Calculated properties

| compound | case | method | remark | log10 of the backward rate constant (s⁻¹) at 250 °C | base-10 logarithm of the reactive sticking coefficient, 250 °C |
|---|---|---|---|---|---|
| a-HfO<sub>2</sub> with a surface OH coverage of 6.7 per nm² | reaction O-H* + Hf(OtBu)4 → O-Hf(OtBu)3* + tBuOH (Hf(OtBu)4 = tetrakis(tert-butoxo)hafnium) at a full inhibitor layer of butanethiol (bound by BuSH + OH* → C4H9S* + H2O; 3.3 per nm²), A = 1.19 nm², P = 10 Pa | transition-state theory on r2SCAN+rVV10 | not checked against measurements; a surface atom is drawn up, over an unknown barrier; an unconfirmed saddle; one patch of a glass that a learned potential made; with estimated vibrations | 9.9 | -16.1 |
| bare W(110) slab | reaction Ru(EtCp)2 → C14H17Ru* + H* (by C-H scission; Ru(EtCp)2 = bis(ethylcyclopentadienyl)ruthenium) at a full inhibitor layer of (dimethylamino)trimethylsilane (bound by SiMe3(NMe2) → SiC5H14N* + ½ H2; 2.0 per nm²), less one molecule per cell,, A = 1.48 nm², P = 10 Pa | transition-state theory on optB88-vdW//r2SCAN+rVV10 | not checked against measurements; other bonds change too; with estimated vibrations | 3.9 | 0.0 |